{"compound": "Si0.82P0.13Al0.05O2.04 glass", "method": "DFT-r2SCAN", "remark": "a learned potential made the glass", "static dielectric constant": 3.937}
{"compound": "O0.4545Hf0.1818Si0.1818N0.1818 glass", "system": "point defect C_N, mean over sites", "method": "DFT-HSE06", "remark": "this method missed its lab check in oxides; a learned potential made the glass", "vertical level above valence band (charge +2 to +1) [eV]": 2.78, "vertical level below conduction band (charge +2 to +1) [eV]": 1.61, "vertical level above valence band (charge +1 to +2) [eV]": 0.40, "vertical level below conduction band (charge +1 to +2) [eV]": 3.95, "vertical level above valence band (charge 0 to +1) [eV]": -0.01, "vertical level below conduction band (charge 0 to +1) [eV]": 4.39}
{"compound": "O0.6667Ti0.3333 glass", "system": "point defect Rh_Ti, mean over sites", "method": "DFT-HSE06", "remark": "this method missed its lab check; a learned potential made the glass", "vertical level above valence band (charge -1 to 0) [eV]": 1.14, "vertical level below conduction band (charge -1 to 0) [eV]": 3.10, "vertical level above valence band (charge -2 to -1) [eV]": 1.67, "vertical level below conduction band (charge -2 to -1) [eV]": 2.57, "vertical level above valence band (charge -3 to -2) [eV]": 2.47, "vertical level below conduction band (charge -3 to -2) [eV]": 1.76}
{"compound": "C0.54B0.26Si0.11N0.09 glass (density 2.165 g/cm³)", "method": "r2SCAN+rVV10", "remark": "a learned potential made the glass", "Cahill-Pohl minimum thermal conductivity at 300 K [W/(m K)]": 1.6, "Cahill-Pohl minimum thermal conductivity at high temperature [W/(m K)]": 2.6, "longitudinal speed of sound [km/s]": 10.5, "transverse speed of sound [km/s]": 6.09}
{"compound": "B22N28Ta50 glass", "method": "DFT-r2SCAN", "remark": "a learned potential made the glass", "harmonic heat capacity (100 K) [J/(g K)]": 0.0998, "harmonic heat capacity (150 K) [J/(g K)]": 0.135, "harmonic heat capacity (200 K) [J/(g K)]": 0.162, "harmonic heat capacity (250 K) [J/(g K)]": 0.183, "harmonic heat capacity (300 K) [J/(g K)]": 0.199, "harmonic heat capacity (400 K) [J/(g K)]": 0.219}
{"compound": "As30Ge24S26Se20 glass", "method": "r2SCAN+rVV10", "remark": "a learned potential made the glass; this method failed its lab check; its conductivities tend to be low", "Allen-Feldman thermal conductivity (100 K) [W/(m K)]": 0.141, "Allen-Feldman thermal conductivity (150 K) [W/(m K)]": 0.153, "Allen-Feldman thermal conductivity (200 K) [W/(m K)]": 0.158, "Allen-Feldman thermal conductivity (250 K) [W/(m K)]": 0.161, "Allen-Feldman thermal conductivity (400 K) [W/(m K)]": 0.164, "Allen-Feldman thermal conductivity (500 K) [W/(m K)]": 0.165}
{"compound": "La0.6Ga0.4O1.5 glass", "method": "r2SCAN+rVV10", "remark": "a learned potential made the glass; this method failed its lab check; its conductivities tend to be low", "Allen-Feldman thermal conductivity at 300 K [W/(m K)]": 0.697, "thermal diffusivity at 300 K [mm²/s]": 0.316}
{"compound": "amorphous Al95Ta5 oxide", "method": "r2SCAN+rVV10", "remark": "a learned potential made the glass; this method failed its lab check; its conductivities tend to be low", "Allen-Feldman thermal conductivity (600 K) [W/(m K)]": 1.74}